First-principles data

crystal  symmetry  method  result
Ir2TaSi  Cmcm  r2SCAN  N(E<sub>F</sub>) with SOC 0.37 per eV per atom; cohesive energy with SOC 6.96 eV atom⁻¹
Zr6PtGe2  P-62m  r2SCAN  reflectivity at 450 nm 51 %; reflectivity at 550 nm 55 %; reflectivity at 633 nm 58 %; reflectivity at 650 nm 58 %
trigonal Pa<sub>2</sub>PI<sub>2</sub>  P-3m1  r2SCAN+rVV10  mean atomic volume 30.3 A^3/atom
triclinic CdSn<sub>2</sub>F<sub>6</sub>·6H<sub>2</sub>O  P-1  r2SCAN+rVV10  average Bader volume per Cd atom 14.8 Å³; average Bader volume per Sn atom 25.4 Å³; average Bader volume per O atom 19.0 Å³; average Bader volume per H atom 1.6 Å³; average Bader volume per F atom 16.2 Å³
tetragonal Ba<sub>2</sub>NiAuN  P4/mmm  r2SCAN  abs(C<sub>Q</sub>) for Ni 6.91 MHz; highest-frequency Ni NQR line 3.45 MHz; EFG tensor eigenvalue V<sub>zz</sub> for N -2.29 ×10²¹ V/m²; η<sub>Q</sub>(N) 0.00; abs(C<sub>Q</sub>) for N 1.13 MHz; highest-frequency N NQR line 0.850 MHz
triclinic LiAsSe<sub>2</sub>  P1  r2SCAN  formation enthalpy -0.63 eV atom⁻¹
orthorhombic Ca<sub>4</sub>GaSb  Pnma  HSE06  theoretical electronic band gap 0.29 eV
orthorhombic CsTbSiS<sub>4</sub>  P2<sub>1</sub>2<sub>1</sub>2<sub>1</sub>  r2SCAN+rVV10  d<sub>NN</sub>(Si–S) 2.10 Å; d<sub>NN</sub>(Tb–S) 2.77 Å; d<sub>NN</sub>(Cs–S) 3.42 Å
MgCuSi  C2/m  r2SCAN  average Bader volume per Mg atom 6.0 Å³; average Bader volume per Cu atom 18.4 Å³; average Bader volume per Si atom 21.5 Å³
orthorhombic RhPtAuIn  Pmmm  r2SCAN  reflectivity at 450 nm 51 %; reflectivity at 550 nm 56 %; reflectivity at 633 nm 60 %; reflectivity at 650 nm 61 %
orthorhombic Y<sub>2</sub>NiSn<sub>6</sub>  Cmmm  r2SCAN  N(E<sub>F</sub>) with SOC 0.33 per eV per atom
cubic CuBC<sub>4</sub>N<sub>4</sub>  P-43m  r2SCAN  mean atomic volume 15.6 A^3/atom